Computed values

compound, symmetry, system, theory, remark, result
wurtzite ZnO, -, Ir incorporated on the Zn sublattice, r2SCAN, this charge state isn't settled, "distance from the Ir atom to its nearest neighbour, O (charge +1) 2.02 Å; displacement of the Ir atom from the lattice site (charge +1) 0.36 Å"
alpha-TeO2, P41212, Ir on Te's site, r2SCAN, this charge state isn't settled, "distance from the Ir atom to its nearest neighbour, O (charge -1) 1.97 Å; displacement of the Ir atom from the lattice site (charge -1) 0.21 Å"